First-principles data

Compound, System, Functional, Remark, Result
bare α-Al2O3(0001), "surface O atom (bonded to Al, and to Mo of the adsorbate; 0.9 Å above the adsorbate-free surface's top heavy atom) beside intact adsorbed MoOCl4, coverage 0.73 per nm²", r2SCAN+rVV10, "partly dissociated, with a bond stretched by over 18%; a bond of the surface opens", bonded O–Al distance 1.90 Å; O(surface)-Mo(adsorbate) bond distance 1.79 Å
OH-terminated α-cristobalite SiO2(101) bearing 4.9 single Si–OH groups per square nanometer, "O atom (in C6H19AlHfN3O2; bonded to Al and Hf) of the adsorbed product of the step Al-O-H* + Hf(NMe2)4 → Al-O-Hf(NMe2)3* + HNMe2 (earlier: AlMe3 monomer binds at O-H and loses Me as CH4, then H2O replaces the grafted group's Me with OH, releasing CH4 (twice)), adsorbed at a surface density of 0.61 × 10¹⁴ per cm²", r2SCAN+rVV10, the product may have lower forms, bonded O–Al distance 1.71 Å; bonded O–Hf distance 1.91 Å; Δz above the uppermost heavy atom of the adsorbate-free surface 2.0 Å